First-principles data

Formula & System & Functional & Remark & Result \\
\hline
Ru–ring bond cleavage in Ru(cyclo[CH2CHCHCHCHCH])(C6H6)* on Ru(10-15) to give adsorbed Ru(C6H6) and adsorbed cyclo[CH2CHCHCHCHCH] & - & rev-vdW-DF2 & this method puts whole depositions too far uphill & reaction energy (each species adsorbed separately) -0.46 eV \\
clean (110) facet of Mo & reaction [C5H7O2]* + MoO2Cl2 → Cl* + [C5H7O2]MoO2Cl* at a full inhibitor layer of acetylacetone (enol) (bound by Hacac → C5H7O2* + ½ H2; 3.3 per nm²), lateral cell area: 1.54 nm² & rev-vdW-DF2//r2SCAN+rVV10 & not checked against measurements & reaction energy (from the separated reactants to the adsorbed products) -0.27 eV \\
amorphous SiO2 with 4.1 OH/nm² & reaction MoOF4 → MoOF3* + F* at a full inhibitor layer of (dimethylamino)trimethylsilane (bound by SiMe3(NMe2) + H* → SiC3H9* + C2H7N; 2.8 per nm²), lateral cell area: 1.45 nm² & ωB97M-V//r2SCAN+rVV10 & not checked against measurements; a product has no bond to the surface, and might desorb; one patch of a glass that a learned potential made; the slab has a lower form & reaction energy (from the separated reactants to the adsorbed products) -0.65 eV \\
MoF3* → MoF2* + F* on the Si-terminated (10-11) surface of hexagonal MoSi2 & - & rev-vdW-DF2 & this method puts whole depositions too far uphill; the surface itself rearranges; a bond is so stretched that an adsorbate may be little more than its pieces & reaction energy (each species adsorbed separately) -0.39 eV \\
reaction IrO(EtCp)* → Ir(EtCp)* + O* on Ir(211) & - & optB88-vdW//rev-vdW-DF2 & this method puts whole depositions too far uphill & reaction energy (each species adsorbed separately) -0.93 eV \\